First-principles data

Formula; Space group; Case; Theory; Remark; Shortest F-V distance [Å]; Distance of F from the nearest ideal V site (an occupied one) [Å]; Distance of F from the nearest vacated C site [Å]; Length of F's hop [Å]
cubic vanadium carbide VC; Fm-3m, No. 225; interstitial F diffusion, F kicks out a host C in its rest configuration, highest-energy saddle point for 3D diffusion, 2×V around F, displaced host C; DFT (r2SCAN); run without spin, though r2SCAN would give the crystal moments; 1.83; 1.46; 1.5; 2.10